Simulation summary

Crystal  System  Functional  Remark  Result
unfunctionalized RuO<sub>2</sub>(110)  ordered monolayer of the phosphonic acid C4H11O3P (R-PO(OH)2 → RPO3H* + H*, R = butyl, H* on a surface anion), 3.4 molecules per square nanometre, with 2 in the computational cell  r2SCAN+rVV10 on rev-vdW-DF2 geometries  this kind of calculation missed its lab check; r2SCAN+rVV10's magnetism here may be an artefact; such changes were mostly too negative; a proton has passed between the heads, so the equation gives their average form; without spin, though the layer may be magnetic  work function change upon coating -0.48 eV
bare AlN(10-10)  ordered monolayer of the thiol C11H25NS (R-SH → RS* + H*, R = 11-aminoundecyl, H* on a surface anion), 3.24 molecules per nm², 1 per cell  optB88-vdW on rev-vdW-DF2 geometries  this kind of calculation missed its lab check; such changes were mostly too negative  coating-induced vacuum level shift without band bending -1.81 eV
unfunctionalized MgO(100)  ordered monolayer of the alcohol C18H38O (R-OH → RO* + H*, R = octadecyl, H* on a surface anion), 4.55 molecules per square nanometre, with 2 in the computational cell  r2SCAN+rVV10 on rev-vdW-DF2 geometries  this kind of calculation missed its lab check; such changes were mostly too negative; protons moved, so the layer isn't quite the equation's product  coating-induced vacuum level shift without band bending 0.08 eV
clean rutile SnO<sub>2</sub> (110) surface  ordered monolayer of the thiol C12H23F3S (R-SH → RS* + H*, R = 12,12,12-trifluorododecyl, H* on a surface anion), 2.33 molecules per square nanometre, with 1 in the computational cell  r2SCAN+rVV10 on rev-vdW-DF2 geometries  this kind of calculation missed its lab check; sensitive to the slab's thickness; such changes were mostly too negative  coating-induced vacuum level shift without band bending -0.85 eV